According to r2SCAN, substitutional Bi solute on the N site at the (0001) deformation fault (I2) in InN (space group P6_3mc) (charge state 0) has a Bader charge of Bi at the site nearest the fault plane of -0.69 e, a d_min(Bi–X) at the site nearest the fault plane, X = any neighboring atom of 2.663 Å, a QTAIM charge of Bi at a site remote from the fault of -0.74 e, a Bi nearest-neighbour distance far from the fault plane of 2.666 Å and a relaxation volume at a bulk-like site far from the fault plane of 28.1 Å^3.
According to PBEsol, Ti on a lattice site (Ti(Cu)) in fcc Cu (remark: this method missed its lab check) has a relaxation volume ΔV_rel of 4.8 Å^3, a biaxial strain coefficient of the formation energy, (111) plane, tensile strain positive of -65 meV/% and a dE_f/dε (uniaxial stress ∥ [100], tensile ε > 0) of -9 meV/%.
At the r2SCAN+rVV10 level, the band of the antisymmetric C-H stretch of CH3 bonded to N (the lower in wavenumber of 2 such; one mode per cell) at the reacting site after the step N-H* + Hf(NEtMe)4 → N-Hf(NEtMe)3* + HNEtMe on (NH2 + H)/AlN(10-10) at full coverage (one NH2 atop each surface Al, one H atop each surface N) (0.9 nm² supercell) (remark: the product may have lower forms) shows an average length of the stretching bonds of 1.103 Å.
According to transition-state theory on r2SCAN+rVV10, the reaction O-H* + CCTBA → O-Co2(CO)6(C6H10·H)* (CCTBA = dicobalt hexacarbonyl tert-butylacetylene) on a-SiO2 with an OH site density of 4.1 sites/nm² (1.45 nm² surface unit cell, gas-phase pressure of 10 Pa) (remark: this method missed its lab check on sticking probabilities; one patch of a glass that a learned potential made; the adsorbed and transition states count from slightly different forms of the surface; the product can fall back, so it assumes a further step that takes 1 s; the reference surface relaxed to a lower form; the slab has a lower form; with estimated vibrations) has a log10 of the net rate per site in s⁻¹ at 150 °C, for this reaction in the absence of competing ones of -11.6, a log10 of the net rate per site in s⁻¹ at 250 °C, for this reaction in the absence of competing ones of -12.5, a log10 of the net rate per site in s⁻¹ at 350 °C, for this reaction in the absence of competing ones of -13.1 and a log10 of the net rate per site in s⁻¹ at 450 °C, for this reaction in the absence of competing ones of -13.6.
At the PBE0-D3(BJ)//ωB97X-D3(BJ) level, the gas-phase dissociative electron attachment e⁻ + WCp(CO)(NO) → WCp(NO)⁻ + CO (remark: not checked against measurements; a ground state's spin is unsure) shows a thermodynamic threshold (T = 0 K) of 1.25 eV.
According to transition-state theory on optB88-vdW//r2SCAN+rVV10, the reaction Ti(NMe2)4 → Ti(NMe2)3* + NMe2* (Ti(NMe2)4 = tetrakis(dimethylamido)titanium) on clean Mo(110) (1.12 nm² surface unit cell, gas-phase pressure of 10 Pa) (remark: r2SCAN+rVV10 missed its lab check on sticking probabilities; with estimated vibrations) has a log10 of the rate constant from the adsorbed state in s⁻¹ at 250 °C of 8.5.
According to r2SCAN+rVV10, rutile-type TiO2 with 1 Al and 1 Ta substituted on the Ti sublattice per 8-formula-unit cell (lowest-energy configuration found, (110) film under +2% biaxial strain, space group P1, ideal rutile axes with a ≤ b) (remark: this method missed its lab check; for one orientation of the dopants; the cell is polar, so this may be a frozen ferroelectric's response; r2SCAN+rVV10 missed a lab check of how strain shifts anatase's soft mode; undoped rutile TiO2 comes out much too soft) has a frequency of the a-polarised soft phonon of 31 cm-1, a soft-mode frequency ω_s in the b direction of 31 cm-1, an ω_soft (E ∥ c) of 31 cm-1, an a-axis soft-mode contribution normalized to the a-axis ionic dielectric constant of 0.39, a fractional soft-mode contribution to ε_ion along b of 0.72 and a proportion of the ionic dielectric response along c arising from the soft phonon of 0.12.
At the ωB97M-V//ωB97X-D3(BJ) level, the reaction CF3CHFCF3(g) + e⁻ → CF3CHF(g) + CF3⁺(g) + 2e⁻ (parent molecule: 1,1,1,2,3,3,3-heptafluoropropane) shows a thermodynamic threshold (T = 0 K) of 12.92 eV.